Crystal; Space group; System; Theory; Remark; Ionization potential [eV]; measured
Gd3Si2O8Br; Ima2; (100) surface; r2SCAN; -; 6.02; -
K3Tb(PO4)2; P21/m, No. 11; (100) face; r2SCAN; 4f levels left out; 4.61; -
thallium niobium selenide Tl3NbSe4; I-43m, No. 217; (110) face; r2SCAN+rVV10; -; 5.34; -
barium silver tin sulfide BaAg2SnS4; I222, No. 23; (010) face; r2SCAN+rVV10; -; 5.56; -
kyawthuite (bismuth antimonate); C2/c, No. 15; (100) face; r2SCAN+rVV10; -; 5.61; -
Ba4Zr3O10; I4/mmm; (001) surface; r2SCAN+rVV10; -; 4.15; -
LiSrMgSiN3; C2/m, No. 12; (11-2) face; r2SCAN; -; 3.20; -
Ba2ZnTeO6; Fm-3m, No. 225; (111) face; r2SCAN; -; 4.73; -
thallium yttrium selenide TlYSe2; R-3m, No. 166; (0001) face; r2SCAN+rVV10; -; 4.22; -
CTAS (CTAS); -; (10-10) face; r2SCAN; -; 6.68; -
magnesium mercury selenide Mg2HgSe3; Cc, No. 9; (010) face; r2SCAN; -; 6.30; -
Zn2SnO4; P4122; (100) surface; r2SCAN; -; 6.37; Zn2SnO4 (Fd-3m): ionisation energy 7.94 eV
SrGaAsO; P63mc, No. 186; (10-10) face; r2SCAN; -; 4.21; -
ZrNbO4; C2/m; (010) surface; r2SCAN+rVV10; -; 3.75; -
scheelite-type LiBiF4; -; (101) face; r2SCAN; -; 7.88; -
CuPtSbS3; P212121, No. 19; (001) face; r2SCAN; -; 5.19; -
Ca4GeO6; R-3c; (11-20) surface; r2SCAN; -; 4.48; -
Al4SnSb2Se; I-42m; (102) surface; r2SCAN+rVV10; -; 5.05; -
calcium tin telluride Ca3SnTe4; R-3m, No. 166; (0001) face; r2SCAN; -; 4.91; -
SiTe (silicon monotelluride); Pnma, No. 62; (011) face; r2SCAN; -; 4.66; -
Ca2BeN2; I4/mmm; (110) surface; r2SCAN; -; 3.71; -
gold gallium oxide AuGaO2; P63/mmc, No. 194; (10-10) face; r2SCAN; -; 5.06; -
BaZrN2; P4/nmm; (001) surface; r2SCAN; -; 2.21; -
potassium silver selenide KAgSe; P4/nmm, No. 129; (001) face; r2SCAN+rVV10; -; 2.40; -
strontium lead oxide SrPb2O3; Pnma, No. 62; (010) face; r2SCAN+rVV10; -; 4.98; -
Cu3TaTe2Se2; Cmm2, No. 35; (110) face; r2SCAN; -; 4.58; -
MgCdSeS; P3m1, No. 156; (11-20) face; r2SCAN; -; 6.11; -
Li2TeO4; P4122; (100) surface; r2SCAN; -; 6.65; -
AlTa2O6; P42/mnm; (110) surface; r2SCAN; -; 4.56; -
titanium tin oxide Ti9SnO20; C2/m, No. 12; (010) face; r2SCAN; -; 7.81; -
ZnIn2GeAs4; I-42m, No. 121; (102) face; r2SCAN+rVV10; -; 5.09; -
KLi2As; Pmmn; (011) surface; r2SCAN+rVV10; -; 2.42; -